Calculated properties

Q: What does r2SCAN molecular dynamics give for the recoil ejection of H from the surface of (110)-oriented Ge slab with each top Ge atom singly terminated by H (kick along the outward normal to the H atom, which has 1 H-Ge bond to the surface and is outermost, 1.36 nm² cell at 0 K) (remark: not checked against measurements)?
A: The estimated outward kinetic energy Ek retained by the hydrogen atom after ejection by a recoil of 3.397 eV is 0.11 eV and the estimated outward kinetic energy Ek retained by the hydrogen atom after ejection by a recoil of 4.706 eV is 1.47 eV.